DFT results

cesium lead trifluoride (CsPbF₃) (R3c)
functional: r2SCAN meta-GGA
density: 5.97 g/cm³
energy above competing phases: -30 meV/atom
cohesive energy: 3.93 eV/atom
measured: CsPbF3 (Pm-3m): density = 6 g/cm³

lithium hexafluorozirconate (Li₂ZrF₆) (Fddd)
functional: r2SCAN meta-GGA
magnetic moment: 0.00 μB/atom